Computed values

Q: What does PBEsol give for random substitution of aluminum by iodine in Al (Fm-3m) (2.9 per 100 lattice sites) (remark: many defects may have changed form on relaxing; a cell changed shape, which a film might not allow)?
A: The root-mean-square displacement of the atoms from their lattice sites is 0.26 Å and the largest principal strain against the perfect crystal at equal volume (in any cell, uncertain by up to 2 points) is 3.6 %.

Q: What does PBEsol give for random substitution of molybdenum by magnesium in Mo (Im-3m) (3.0 per 100 lattice sites)?
A: The root-mean-square displacement of the atoms from their lattice sites is 0.03 Å and the largest principal strain against the perfect crystal at equal volume (in any cell, uncertain by up to 2 points) is 0.1 %.